Calculations on GaN (wurtzite), Sc content 33.3% of cation sites (single-domain, fully relaxed Ga₃₂Sc₁₆N₄₈ supercell, one special quasi-random structure) with DFT-r2SCAN (remark: the same calculation in r2SCAN+rVV10 missed its lab check) yield a piezoelectric constant d33 of 11.6 pm/V, a piezoelectric constant d31 of -4.6 pm/V, a piezoelectric constant d15 of -3.0 pm/V and a piezoelectric constant d33,f of a clamped film (along c) of 6.94 pm/V.
Calculations on Li-Ti co-doped wurtzite AlN with 2.08% Li and 4.17% Ti on the cation sites (single-domain, fully relaxed Al₄₅Ti₂LiN₄₈ supercell, one special quasi-random structure) with DFT-PBEsol (remark: the same calculation in r2SCAN+rVV10 missed its lab check) yield a piezoelectric constant d33 of 7.4 pm/V, a piezoelectric constant d31 of -2.9 pm/V, a piezoelectric constant d15 of -3.0 pm/V and a piezoelectric constant d33,f of a clamped film (along c) of 5.39 pm/V.
With r2SCAN+rVV10, we obtain for AlN (wurtzite), B content 2.08% of cation sites (single-domain, fully relaxed Al₄₇BN₄₈ supercell, one special quasi-random structure) (remark: this method missed its lab check) a piezoelectric constant d33 of 5.0 pm/V, a piezoelectric constant d31 of -2.0 pm/V, a piezoelectric constant d15 of -2.4 pm/V and a piezoelectric constant d33,f of a clamped film (along c) of 3.83 pm/V.
With DFT-HSE06, we obtain for Al–Y co-doped polar o-phase ZrO₂ (Pca2_1) with Al on 6.25% and Y on 6.25% of cation sites, compensated by vacancies on 3.12% of O sites (zero external stress, one Zr₂₈Al₂Y₂O₆₂ SQS supercell, one domain, index 1 for the long axis and 3 for the polar axis, pointing along P relative to fluorite) (remark: not checked against measurements; a more distorted form of the stress-free polar phase is lower) a piezoelectric constant d33 of -3.1 pm/V, a piezoelectric constant d31 of -5.8 pm/V, a piezoelectric constant d32 of -1.6 pm/V, a piezoelectric constant d15 of -6.6 pm/V, a piezoelectric constant d24 of 9.2 pm/V and a piezoelectric constant d33,f of a clamped film (along c) of -4.91 pm/V.
Calculations on strontium-doped Hf₀.₅Zr₀.₅O₂ in the polar Pca2_1 phase, Sr on 6.25% of cation sites with compensating V_O on 3.12% of O sites (zero external stress, one Hf₁₅Zr₁₅Sr₂O₆₂ SQS supercell, one domain, index 1 for the long axis and 3 for the polar axis, pointing along P relative to fluorite) with DFT-r2SCAN (remark: not checked against measurements) yield a piezoelectric constant d33 of -1.8 pm/V, a piezoelectric constant d31 of -2.2 pm/V, a piezoelectric constant d32 of -3.9 pm/V, a piezoelectric constant d15 of -5.4 pm/V, a piezoelectric constant d24 of 6.0 pm/V and a piezoelectric constant d33,f of a clamped film (along c) of -3.72 pm/V.
Calculations on polar orthorhombic (Pca21) HfO2 with La on 12.5% of the cation sites, Ce on 6.25% of the cation sites and compensating vacancies on 3.12% of the O sites (stress-free, one quasi-random Hf26La4Ce2O62 cell, single domain, axis 1 the long one and 3 along the polarization as counted from fluorite) with DFT-PBEsol (remark: not checked against measurements; the polar phase is strongly distorted) yield a piezoelectric constant d33 of -1.1 pm/V, a piezoelectric constant d31 of -0.9 pm/V, a piezoelectric constant d32 of -1.2 pm/V, a piezoelectric constant d15 of 2.8 pm/V, a piezoelectric constant d24 of 7.6 pm/V and a piezoelectric constant d33,f of a clamped film (along c) of -1.82 pm/V.
With DFT-HSE06, we obtain for polar orthorhombic (Pca21) ZrO2 with La on 3.12% of the cation sites, Y on 3.12% of the cation sites and compensating vacancies on 1.56% of the O sites (stress-free, one quasi-random Zr30LaYO63 cell, single domain, axis 1 the long one and 3 along the polarization as counted from fluorite) (remark: not checked against measurements) a piezoelectric constant d33 of -1.8 pm/V, a piezoelectric constant d31 of -3.6 pm/V, a piezoelectric constant d32 of -3.2 pm/V, a piezoelectric constant d15 of -4.2 pm/V, a piezoelectric constant d24 of 7.0 pm/V and a piezoelectric constant d33,f of a clamped film (along c) of -3.81 pm/V.
Calculations on strontium-doped ZrO₂ in the polar Pca2_1 phase, Sr on 9.38% of cation sites with compensating V_O on 4.69% of O sites (zero external stress, one Zr₂₉Sr₃O₆₁ SQS supercell, one domain, index 1 for the long axis and 3 for the polar axis, pointing along P relative to fluorite) with DFT-HSE06 (remark: not checked against measurements; the polar phase is strongly distorted) yield a piezoelectric constant d33 of -2.3 pm/V, a piezoelectric constant d31 of -0.3 pm/V, a piezoelectric constant d32 of -2.8 pm/V, a piezoelectric constant d15 of 1.6 pm/V, a piezoelectric constant d24 of 9.4 pm/V and a piezoelectric constant d33,f of a clamped film (along c) of -3.30 pm/V.
Calculations on arsenic-substituted AlN in the wurtzite structure at an anion-site concentration of 4.17% (Al₄₈N₄₆As₂ supercell, cell relaxed to zero stress, no domain walls) with r2SCAN+rVV10 (remark: this method missed its lab check) yield a piezoelectric constant d33 of 4.8 pm/V, a piezoelectric constant d31 of -1.9 pm/V, a piezoelectric constant d15 of -2.6 pm/V and a piezoelectric constant d33,f of a clamped film (along c) of 3.78 pm/V.
With DFT-HSE06, we obtain for Mg-Ti co-doped wurtzite AlN with 16.7% Mg and 16.7% Ti on the cation sites (single-domain, fully relaxed Al₃₂Mg₈Ti₈N₄₈ supercell, one special quasi-random structure) (remark: the same calculation in r2SCAN+rVV10 missed its lab check) a piezoelectric constant d33 of 10.8 pm/V, a piezoelectric constant d31 of -4.0 pm/V, a piezoelectric constant d15 of -2.1 pm/V and a piezoelectric constant d33,f of a clamped film (along c) of 7.16 pm/V.
With DFT-r2SCAN, we obtain for Zn₀.₆₇Mg₀.₃₃O (wurtzite), Be content 8.33% of cation sites (single-domain, fully relaxed Zn₂₈Mg₁₆Be₄O₄₈ supercell, one special quasi-random structure) (remark: the same calculation in r2SCAN+rVV10 missed its lab check) a piezoelectric constant d33 of 13.4 pm/V, a piezoelectric constant d31 of -6.1 pm/V, a piezoelectric constant d15 of -8.8 pm/V and a piezoelectric constant d33,f of a clamped film (along c) of 6.98 pm/V.
With r2SCAN+rVV10, we obtain for AlN (wurtzite), Lu content 50% of cation sites (single-domain, fully relaxed Al₂₄Lu₂₄N₄₈ supercell, one special quasi-random structure) (remark: this method missed its lab check) a piezoelectric constant d33 of 40.2 pm/V, a piezoelectric constant d31 of -16.0 pm/V, a piezoelectric constant d15 of -1.8 pm/V and a piezoelectric constant d33,f of a clamped film (along c) of 16.02 pm/V.
Calculations on La–Gd co-doped polar o-phase ZrO₂ (Pca2_1) with La on 6.25% and Gd on 6.25% of cation sites, compensated by vacancies on 3.12% of O sites (zero external stress, one Zr₂₈La₂Gd₂O₆₂ SQS supercell, one domain, index 1 for the long axis and 3 for the polar axis, pointing along P relative to fluorite) with DFT-PBEsol (remark: not checked against measurements; the polar phase is strongly distorted; uncertain, as one strain is very soft; functionals disagree widely) yield a piezoelectric constant d33 of 3.1 pm/V.
Calculations on B-La co-doped wurtzite AlN with 4.17% B and 4.17% La on the cation sites (single-domain, fully relaxed Al₄₄B₂La₂N₄₈ supercell, one special quasi-random structure) with DFT (LDA) (remark: the same calculation in r2SCAN+rVV10 missed its lab check) yield a piezoelectric constant d33 of 6.7 pm/V, a piezoelectric constant d31 of -2.8 pm/V, a piezoelectric constant d15 of -4.6 pm/V and a piezoelectric constant d33,f of a clamped film (along c) of 4.84 pm/V.
With DFT-HSE06, we obtain for La–Al co-doped polar o-phase ZrO₂ (Pca2_1) with La on 6.25% and Al on 6.25% of cation sites, compensated by vacancies on 3.12% of O sites (zero external stress, one Zr₂₈La₂Al₂O₆₂ SQS supercell, one domain, index 1 for the long axis and 3 for the polar axis, pointing along P relative to fluorite) (remark: not checked against measurements; the polar phase is strongly distorted) a piezoelectric constant d33 of -1.0 pm/V, a piezoelectric constant d31 of 6.4 pm/V, a piezoelectric constant d32 of -9.7 pm/V, a piezoelectric constant d15 of 0.4 pm/V, a piezoelectric constant d24 of 18.3 pm/V and a piezoelectric constant d33,f of a clamped film (along c) of -2.63 pm/V.
With DFT-PBEsol, we obtain for Al–Y co-doped polar o-phase Hf₀.₅Zr₀.₅O₂ (Pca2_1) with Al on 3.12% and Y on 3.12% of cation sites, compensated by vacancies on 1.56% of O sites (zero external stress, one Hf₁₅Zr₁₅AlYO₆₃ SQS supercell, one domain, index 1 for the long axis and 3 for the polar axis, pointing along P relative to fluorite) (remark: not checked against measurements) a piezoelectric constant d33 of -2.2 pm/V, a piezoelectric constant d31 of -3.0 pm/V, a piezoelectric constant d32 of -2.2 pm/V, a piezoelectric constant d15 of -2.5 pm/V, a piezoelectric constant d24 of 10.4 pm/V and a piezoelectric constant d33,f of a clamped film (along c) of -3.86 pm/V.
Calculations on polar o-ZrO₂ (Pca21) with 12.5% Y on the cation sublattice, 3.12% compensating vacancies on the O sublattice and sequential dopant filling of neighboring cation planes normal to the a axis (zero stress, Zr₂₈Y₄O₆₂ supercell, single domain, axis 1 ∥ long axis, axis 3 ∥ P (fluorite reference)) with DFT (LDA) (remark: not checked against measurements; the polar phase is strongly distorted) yield a piezoelectric constant d33 of -1.3 pm/V, a piezoelectric constant d31 of 0.6 pm/V, a piezoelectric constant d32 of -1.6 pm/V, a piezoelectric constant d15 of 1.4 pm/V, a piezoelectric constant d24 of 13.2 pm/V and a piezoelectric constant d33,f of a clamped film (along c) of -1.70 pm/V.
Calculations on Al,Nb-codoped polar orthorhombic HfO₂ (Pca2₁) with 12.5% Al and 12.5% Nb on the cation sites (zero external stress, one Hf₂₄Al₄Nb₄O₆₄ SQS supercell, one domain, index 1 for the long axis and 3 for the polar axis, pointing along P relative to fluorite) with r2SCAN+rVV10 (remark: not checked against measurements; uncertain, as one strain is very soft) yield a piezoelectric constant d33 of -6.1 pm/V, a piezoelectric constant d31 of -19.8 pm/V, a piezoelectric constant d32 of -0.1 pm/V, a piezoelectric constant d15 of -17.3 pm/V and a piezoelectric constant d24 of 0.9 pm/V.
Calculations on neodymium-doped HfO₂ in the polar Pca2_1 phase, Nd on 12.5% of cation sites with compensating V_O on 3.12% of O sites (zero external stress, one Hf₂₈Nd₄O₆₂ SQS supercell, one domain, index 1 for the long axis and 3 for the polar axis, pointing along P relative to fluorite) with DFT (LDA) (remark: not checked against measurements; the polar phase is strongly distorted) yield a piezoelectric constant d33 of -0.7 pm/V, a piezoelectric constant d31 of 1.0 pm/V, a piezoelectric constant d32 of -1.1 pm/V, a piezoelectric constant d15 of 4.5 pm/V, a piezoelectric constant d24 of 9.6 pm/V and a piezoelectric constant d33,f of a clamped film (along c) of -0.77 pm/V.
Calculations on wurtzite Al0.75Sc0.25N with compensating vacancies on 2.08% of the cation sites and compensating vacancies on 2.08% of the N sites (stress-free, one quasi-random Al35Sc12N47 cell, single domain) with r2SCAN+rVV10 yield a piezoelectric constant d33 of 18.8 pm/V, a piezoelectric constant d31 of -6.3 pm/V, a piezoelectric constant d15 of -2.2 pm/V and a piezoelectric constant d33,f of a clamped film (along c) of 11.80 pm/V.
With DFT (LDA), we obtain for w-Al₀.₆₇Sc₀.₃₃N:(Ti,C) with Ti substituting 2.08% of cations and C substituting 2.08% of anions (single-domain, fully relaxed Al₃₁Sc₁₆TiCN₄₇ supercell, one special quasi-random structure) (remark: the same calculation in r2SCAN+rVV10 missed its lab check) a piezoelectric constant d33 of 37.3 pm/V, a piezoelectric constant d31 of -13.0 pm/V, a piezoelectric constant d15 of -2.3 pm/V and a piezoelectric constant d33,f of a clamped film (along c) of 16.66 pm/V.
With DFT-PBEsol, we obtain for Ga₀.₇₅Sc₀.₂₅N (wurtzite), Y content 4.17% of cation sites (single-domain, fully relaxed Ga₃₄Sc₁₂Y₂N₄₈ supercell, one special quasi-random structure) (remark: the same calculation in r2SCAN+rVV10 missed its lab check) a piezoelectric constant d33 of 12.0 pm/V, a piezoelectric constant d31 of -4.7 pm/V, a piezoelectric constant d15 of -3.9 pm/V and a piezoelectric constant d33,f of a clamped film (along c) of 7.29 pm/V.
Calculations on polar orthorhombic (Pca21) HfO2 with In on 3.12% of the cation sites and Ta on 3.12% of the cation sites (stress-free, one quasi-random Hf30InTaO64 cell, single domain, axis 1 the long one and 3 along the polarization as counted from fluorite) with r2SCAN+rVV10 (remark: not checked against measurements) yield a piezoelectric constant d33 of -2.0 pm/V, a piezoelectric constant d31 of -2.9 pm/V, a piezoelectric constant d32 of -1.7 pm/V, a piezoelectric constant d15 of -2.5 pm/V, a piezoelectric constant d24 of 6.5 pm/V and a piezoelectric constant d33,f of a clamped film (along c) of -3.48 pm/V.
Calculations on Zn-Ti co-doped wurtzite GaN with 16.7% Zn and 16.7% Ti on the cation sites (single-domain, fully relaxed Ga₃₂Zn₈Ti₈N₄₈ supercell, one special quasi-random structure) with DFT-PBEsol (remark: the same calculation in r2SCAN+rVV10 missed its lab check) yield a piezoelectric constant d33 of 4.8 pm/V, a piezoelectric constant d31 of -2.2 pm/V, a piezoelectric constant d15 of -2.9 pm/V and a piezoelectric constant d33,f of a clamped film (along c) of 3.17 pm/V.
With DFT (LDA), we obtain for w-AlN:(Ti,C) with Ti substituting 8.33% of cations and C substituting 8.33% of anions (single-domain, fully relaxed Al₄₄Ti₄C₄N₄₄ supercell, one special quasi-random structure) (remark: the same calculation in r2SCAN+rVV10 missed its lab check) a piezoelectric constant d33 of 8.9 pm/V, a piezoelectric constant d31 of -3.4 pm/V, a piezoelectric constant d15 of -2.7 pm/V and a piezoelectric constant d33,f of a clamped film (along c) of 6.22 pm/V.
With DFT-HSE06, we obtain for GaN (wurtzite), Sc content 4.17% of cation sites (single-domain, fully relaxed Ga₄₆Sc₂N₄₈ supercell, one special quasi-random structure) (remark: the same calculation in r2SCAN+rVV10 missed its lab check) a piezoelectric constant d33 of 3.1 pm/V, a piezoelectric constant d31 of -1.5 pm/V, a piezoelectric constant d15 of -3.0 pm/V and a piezoelectric constant d33,f of a clamped film (along c) of 2.25 pm/V.
With DFT (LDA), we obtain for zinc-doped ZrO₂ in the polar Pca2_1 phase, Zn on 3.12% of cation sites with compensating V_O on 1.56% of O sites (zero external stress, one Zr₃₁ZnO₆₃ SQS supercell, one domain, index 1 for the long axis and 3 for the polar axis, pointing along P relative to fluorite) (remark: not checked against measurements) a piezoelectric constant d33 of -3.1 pm/V, a piezoelectric constant d31 of -0.7 pm/V, a piezoelectric constant d32 of -3.4 pm/V, a piezoelectric constant d15 of -1.8 pm/V, a piezoelectric constant d24 of 9.4 pm/V and a piezoelectric constant d33,f of a clamped film (along c) of -4.52 pm/V.
Calculations on Be-Ge co-doped wurtzite AlN with 16.7% Be and 16.7% Ge on the cation sites (single-domain, fully relaxed Al₃₂Be₈Ge₈N₄₈ supercell, one special quasi-random structure) with DFT-r2SCAN (remark: the same calculation in r2SCAN+rVV10 missed its lab check) yield a piezoelectric constant d33 of 3.6 pm/V, a piezoelectric constant d31 of -1.4 pm/V, a piezoelectric constant d15 of -1.7 pm/V and a piezoelectric constant d33,f of a clamped film (along c) of 2.84 pm/V.
Calculations on polar orthorhombic (Pca21) HfO₂ with Ti on 9.38% of the cation sites (zero external stress, one Hf₂₉Ti₃O₆₄ SQS supercell, one domain, index 1 for the long axis and 3 for the polar axis, pointing along P relative to fluorite) with DFT-PBEsol (remark: not checked against measurements) yield a piezoelectric constant d33 of -3.0 pm/V, a piezoelectric constant d31 of -9.1 pm/V, a piezoelectric constant d32 of -2.4 pm/V, a piezoelectric constant d15 of -6.9 pm/V, a piezoelectric constant d24 of 7.0 pm/V and a piezoelectric constant d33,f of a clamped film (along c) of -5.57 pm/V.
With DFT-r2SCAN, we obtain for wurtzite Zn0.67Mg0.33O with In on 8.33% of the cation sites and compensating vacancies on 4.17% of the cation sites (stress-free, one quasi-random Zn26Mg16In4O48 cell, single domain) (remark: the same calculation in r2SCAN+rVV10 missed its lab check) a piezoelectric constant d33 of 58.3 pm/V, a piezoelectric constant d31 of -19.6 pm/V, a piezoelectric constant d15 of -7.5 pm/V and a piezoelectric constant d33,f of a clamped film (along c) of 22.67 pm/V.
Calculations on wurtzite AlN with Y on 4.17% of the cation sites (stress-free, one quasi-random Al46Y2N48 cell, single domain) with DFT-r2SCAN (remark: the same calculation in r2SCAN+rVV10 missed its lab check) yield a piezoelectric constant d33 of 5.8 pm/V, a piezoelectric constant d31 of -2.4 pm/V, a piezoelectric constant d15 of -2.9 pm/V and a piezoelectric constant d33,f of a clamped film (along c) of 4.34 pm/V.
With DFT-HSE06, we obtain for polar orthorhombic (Pca21) ZrO2 with Y on 12.5% of the cation sites and Mo on 6.25% of the cation sites (stress-free, one quasi-random Zr26Y4Mo2O64 cell, single domain, axis 1 the long one and 3 along the polarization as counted from fluorite) (remark: not checked against measurements; uncertain, as one strain is very soft) a piezoelectric constant d33 of -4.1 pm/V, a piezoelectric constant d31 of -15.6 pm/V, a piezoelectric constant d32 of -3.3 pm/V, a piezoelectric constant d15 of -11.2 pm/V and a piezoelectric constant d24 of 6.9 pm/V.